Calculated properties

- K₃Ag₃Ta₂Se₈ in C2/c: r²SCAN+rVV10 shear modulus 7.8 GPa, Young's modulus 20.7 GPa, Poisson ratio 0.33, density 5.04 g/cm³, hydrostatic bulk modulus 19.2 GPa, universal anisotropy index 2.0
- Cu₆ScO₈Cl in Fm3̄m: r2SCAN electrons per atom (filled shells, O 2p) 5.0, band centre from the Fermi level (filled shells, O 2p) -4.34 eV